DFT results

Re on BeTe(110) / r2SCAN with HSE06 band edges (remark: this method failed a lab check: a barrier's change between two contacts on one III–V crystal; this method failed a lab check: a barrier's change between two nitrides or other such compounds on Si or Ge) / n-type Schottky barrier 1.38 eV / p-type Schottky barrier 1.03 eV
Ni(111) (Fm3̄m) deposited on Mg₄Ta₂O₉(0001) (P3̄c1) / r2SCAN+rVV10 with HSE06 band edges (remark: this method failed a lab check: a barrier's change between two metals on one substrate) / n-type Schottky barrier 3.14 eV / p-type Schottky barrier 2.74 eV
CaTiO₃(100) (orthorhombic perovskite type) with a Sb(0001) overlayer / r2SCAN+rVV10 with HSE06 band edges / n-type Schottky barrier 0.68 eV
Pt₅Ga₃/Si(001) interface / r2SCAN with HSE06 band edges (remark: this method failed its lab check) / n-type Schottky barrier 0.61 eV / p-type Schottky barrier 0.51 eV
YIr₂(110) (Fd3̄m) deposited on AlSb(110) (F4̄3m) / r2SCAN+rVV10 with HSE06 band edges (remark: this method failed a lab check: a barrier's change between two metals on one substrate) / n-type Schottky barrier 0.82 eV / p-type Schottky barrier 0.74 eV
YMg(100) (Pm3̄m) deposited on CaMoO₄(001) (I4₁/a) / r2SCAN+rVV10 with HSE06 band edges (remark: this method failed a lab check: a barrier's change between two metals on one substrate) / n-type Schottky barrier 0.31 eV / p-type Schottky barrier 4.50 eV
Hf₃Rh₅/Si(111) interface / r2SCAN with HSE06 band edges (remark: this method failed its lab check) / n-type Schottky barrier 0.62 eV / p-type Schottky barrier 0.50 eV
monolayer phosphorene on Ti(0001) / r2SCAN+rVV10 with HSE06 band edges (remark: the sheet didn't stay whole; this method failed a lab check: a barrier's change between two contacts, against spectra) / n-type Schottky barrier 0.82 eV / p-type Schottky barrier 0.698 eV